Simulation summary

amorphous InGaZnO4 (cooled at 3 K/ps), O atom (neighbours Zn at 1.95 Å (which has 4 O), Ga at 2.03 Å (5 O), In at 2.15 Å (3 O), In at 2.15 Å (6 O); 3.32 Å from the defect) at an O vacancy (charge +1; the missing O was bonded to 1 In, 1 Ga and 2 Zn; nearest metals In at 1.7 Å, Ga at 2.0 Å, Zn at 2.3 Å, Zn at 2.6 Å and Ga at 3.5 Å) / HSE06 on r²SCAN geometries (remark: not checked against measurements; a learned potential made the glass; this form is never the stable one in HSE06) / one-third of the trace of the ¹⁷O hyperfine tensor: -21.3 MHz / ¹⁷O hyperfine principal value (smallest in magnitude): -12.3 MHz / principal ¹⁷O hyperfine coupling constant of intermediate magnitude: -12.3 MHz / largest-magnitude ¹⁷O A-tensor principal component: -39.3 MHz
amorphous SiO2 with 4.1 OH per nm², etch step (*O)3Si(OH) + HF(g) + NH3(g) → (*O)2SiF(OH) + *OH + NH3(g) (HF breaking the Si-O back bond, with NH3 as the proton's relay), at a site where one Si atom starts bonded to O at 1.60, O at 1.63, O at 1.64, O at 1.64 Å, 1.45 nm² cell / HSE06-D3(BJ)//r²SCAN+rVV10 (remark: r2SCAN+rVV10 missed its lab check on barriers; a higher saddle may lie on the way; one patch of a glass that a learned potential made; one site of one small amorphous model; the saddle covers only a later part of the step; the surface is metastable, as it has a lower form) / E_a from the adsorbed state: 0.89 eV / relative energy of the transition state, with the separated reactants as zero: -0.86 eV